Calculated properties

crystal & space group & functional & result \\
\hline
Ag2PdF8 & #14 & DFT (r2SCAN) & electrons per atom (filled shells, Ag 4d) 9.3; band centre from the valence band top (filled shells, Ag 4d) -2.19 eV; electrons per atom (filled shells, Pd 4d) 7.6; band centre from the valence band top (filled shells, Pd 4d) -3.88 eV; electrons per atom (filled shells, F 2p) 5.5; band centre from the valence band top (filled shells, F 2p) -3.20 eV \\
cubic Laves phase LaPt2 & - & DFT (r2SCAN) & electrons per atom (filled shells, La 5d) 2.2; band centre from the Fermi level (filled shells, La 5d) -3.33 eV; electrons per atom (filled shells, La 4f) 0.2; band centre from the Fermi level (filled shells, La 4f) -2.56 eV; electrons per atom (filled shells, Pt 5d) 8.9; band centre from the Fermi level (filled shells, Pt 5d) -3.56 eV \\
Cu2Ag2Au7 & #44 & DFT (r2SCAN) & electrons per atom (filled shells, Cu 3d) 9.8; band centre from the Fermi level (filled shells, Cu 3d) -2.33 eV; electrons per atom (filled shells, Ag 4d) 9.9; band centre from the Fermi level (filled shells, Ag 4d) -4.62 eV; electrons per atom (filled shells, Au 5d) 9.8; band centre from the Fermi level (filled shells, Au 5d) -4.27 eV \\
Na2HAsO4 & #4 & DFT (r2SCAN) & electrons per atom (filled shells, O 2p) 5.0; band centre from the valence band top (filled shells, O 2p) -1.84 eV \\